Electrons in the conduction band of GaGeSb (space group P-3m1) was studied in r2SCAN with spin–orbit coupling (remark: The undoped crystal's own electrons and holes change the coefficient by 10 μV/K or more up to 10²⁰ per cm³ at 300 K, up to 10²⁰ at 600 K and up to 10²⁰ at 900 K, and the second set's often at heavier doping and lower temperature too. Those values, of which some even have their sign reversed, hang on the overlap, and on giving electrons and holes the same relaxation time. r2SCAN can close a real gap), where its thermopower S with 1e+19 carriers/cm³ at 300 K equals -2 uV/K.
The Mössbauer signal from 197Au nuclei in Pd6Cu2Au (space group Fmmm) was studied in DFT (r2SCAN), where its quadrupole splitting (QS) at the Au site equals 0.53 mm/s, its principal component of the electric field gradient at the gold site equals 4.58 ×10²¹ V/m² and its η of the EFG at Au equals 0.78.